Calculated properties

Crystal; Case; Method; Remark; Minimum energy thermochemically required for the reaction at 0 K [eV]
As⁺ + I + 2e⁻ channel of gas-phase AsI electron ionization; -; PBE0-D3(BJ)//ωB97X-D3(BJ); "not checked against measurements; an atom's spin-orbit lowering may be too small"; 12.04
the gas-phase ion-pair formation e⁻ + MeOH → CH3⁺ + OH⁻ + e⁻; parent molecule: methanol; PBE0-D3(BJ)//ωB97X-D3(BJ); not checked against measurements; 12.22
gas-phase ion-pair dissociation e⁻ + PbS2 → PbS⁺ + S⁻ + e⁻; -; CCSD(T)//ωB97X-D3(BJ); not checked against measurements; 8.54
gas-phase dissociative electron attachment e⁻ + SiH3(SiMe3) → SiH2(SiMe3)⁻ + H; -; B2GP-PLYP-D3(BJ)//ωB97X-D3(BJ); not checked against measurements; 2.21
gas-phase dissociative electron attachment e⁻ + AsH2(NEt2) → AsH2 + NEt2⁻; -; CCSD(T)//ωB97X-D3(BJ); not checked against measurements; 1.51
neutral loss of CO on electron ionization of gaseous FeH(CO)3 (products: FeH(CO)2⁺ + CO + 2 e⁻); -; PBE0-D3(BJ)//ωB97X-D3(BJ); "not checked against measurements; a ground state's spin is unsure; a structure keeps a stray imaginary mode"; 9.08
the gas-phase ion-pair formation e⁻ + CoF4 → CoF3⁺ + F⁻ + e⁻; -; CCSD(T)//ωB97X-D3(BJ); "not checked against measurements; some of this molecule's thresholds have a large triples correction; a ground state's spin is unsure"; 11.69
the gas-phase dissociative ionization e⁻ + Pt(PF3)4 → Pt(PF3)3 + PF3⁺ + 2 e⁻; -; PBE0-D3(BJ)//ωB97X-D3(BJ); not checked against measurements; 12.54
dissociative electron attachment to gas-phase InOF yielding InF⁻ + O; -; CCSD(T)//ωB97X-D3(BJ); not checked against measurements; 1.83
gas-phase dissociative electron attachment e⁻ + Hf(MeCp)2(OMe) → Hf(MeCp)2 + OCH3⁻; -; r²SCAN-D4//ωB97X-D3(BJ); "not checked against measurements; a ground state's spin is unsure"; 3.54
dissociative electron attachment to gas-phase PdCl2 yielding Cl⁻ and PdCl; -; CCSD(T)//ωB97X-D3(BJ); not checked against measurements; -1.34
gas-phase dissociative ionization e⁻ + Te(NMe2) → Te⁺ + NMe2 + 2 e⁻; -; PBE0-D3(BJ)//ωB97X-D3(BJ); not checked against measurements; 10.87
gas-phase ion-pair formation e⁻ + SiH2(nBu) → SiH2⁻ + nBu⁺ (rearranged) + e⁻; -; PBE0-D3(BJ)//ωB97X-D3(BJ); not checked against measurements; 8.55
the gas-phase dissociative electron attachment e⁻ + PbH4 → PbH3⁻ + H; -; PBE0-D3(BJ)//ωB97X-D3(BJ); not checked against measurements; 0.61
the gas-phase dissociative ionization e⁻ + RuO2(OH)2 → RuO(OH)2⁺ + O + 2 e⁻; -; ωB97M-V//ωB97X-D3(BJ); "not checked against measurements; unsure, as CCSD(T) disagrees"; 13.11
OsBr3⁺ formation from gas-phase OsBr4 (e⁻ + OsBr4 → OsBr3⁺ + Br + 2e⁻); -; PBE0-D3(BJ)//ωB97X-D3(BJ); "not checked against measurements; a ground state's spin is unsure"; 11.01